Simulation summary

According to r2SCAN+U, monoclinic MnAlTeO6 in C2/c has an electron density of states mass of 1.7 m_e, an effective density of conduction states at 300 K of 5.5e+19 per cm³, a distance to the next conduction band of its spin of 0.47 eV, a distance to the conduction bottom of the other spin of 1.97 eV, a hole mass of 2.3 m_e and a hole density of states mass of 1.9 m_e. At the r2SCAN+rVV10 level, C4H8Cl3GaO in P21/m shows a mean electron effective mass of 1.30 electron masses. At the HSE06 level, trigonal SrPdV2O8 in P-3m1 shows a computed least direct gap of 3.26 eV and a computed band gap with spin-orbit coupling of 3.22 eV. At the r²SCAN level, Heusler Co2NbAl shows a plasma frequency of 3.03 eV, a rms Fermi velocity of 4.75 ×10⁵ m/s, a resistivity times mean free path of 25.9 ×10⁻¹⁶ Ω m² and a spin polarisation of current of 100 %. According to r²SCAN, Li15Ge4 in I-43d has a plasma frequency of 1.65 eV, a rms Fermi velocity of 2.18 ×10⁵ m/s and a resistivity times mean free path of 44.7 ×10⁻¹⁶ Ω m². At the r²SCAN level, tetragonal LaRuSi3 in I4mm shows a plasma frequency of 4.29 eV, a rms Fermi velocity of 5.84 ×10⁵ m/s, a resistivity times mean free path of 16.9 ×10⁻¹⁶ Ω m², a lowest plasma frequency of 3.85 eV, a highest plasma frequency of 5.05 eV and a resistivity times mean free path along best axis of 12.4 ×10⁻¹⁶ Ω m². At the r²SCAN level, orthorhombic VRhB3 in Cmcm (remark: metallic, and in good metals electrons carry most of the heat) shows a bulk over shear modulus of 1.74, a longitudinal sound speed of 8.61 km/s, a transverse sound speed of 4.91 km/s, a mean sound speed of 5.45 km/s, a Debye temperature of 793 K and a minimum lattice thermal conductivity of 2.4 W/(m K). According to r²SCAN, Th2CoSi2 in C2/m has a states at the Fermi level of 0.71 per eV per atom. At the r2SCAN+rVV10 level, K3DyBi2Se6 in C2/m shows an electron mass (along a) of 0.35 m_e, an electron mass (along b) of 0.36 m_e and an electron mass (normal to the ab plane) of 8.7 m_e. At the r²SCAN level, Sc6Mg7 in R-3m shows a resistivity times mean free path along worst axis of 22.0 ×10⁻¹⁶ Ω m². According to r²SCAN, trigonal CaMn2P2 in P-3m1 has an electrons per atom (filled shells, Mn 3d) of 5.5, a band centre from the valence band top (filled shells, Mn 3d) of -2.74 eV, an electrons per atom (filled shells, P 3p) of 4.6 and a band centre from the valence band top (filled shells, P 3p) of -2.68 eV. According to r²SCAN, tetragonal Rb4IrO5 in I4 has a field gradient Vzz (Rb) of -7.22 ×10²¹ V/m², a field gradient's asymmetry (Rb) of 0.92, a quadrupole coupling size (Rb) of 23.3 MHz and a highest NQR line (Rb) of 13.2 MHz. According to r2SCAN+U, rhombohedral TlV(SO4)2 in R-3 has a hole mass (in the ab plane) of 4.2 m_e. According to r²SCAN, tetragonal YIr2Ge2 in I4/mmm has a bulk modulus of 166 GPa. According to r²SCAN, monoclinic CaAu2Sn3 in C2/m has a volume of 24 Å³ per atom. At the r²SCAN level, monoclinic CoIr2Te6 in C2/m shows a site moments (Co) of 0.90 μB.